HISS run on O_i near the SiO₂/Si₀.₅Ge₀.₅(001) interface, Si₀.₅Ge₀.₅ coherently strained to Si, 3.7 Å from interface 2 on the a-SiO₂ side, q = 0: 1 O + 1 Si neighbours, q = -2: 2 Si neighbours (remark: one site in one model; one charge is only metastable; its depth differs with its charge; the same calculation in HSE06 missed its lab check) finished: transition level above valence band of Si0.5Ge0.5 (0/-1) = -0.24 eV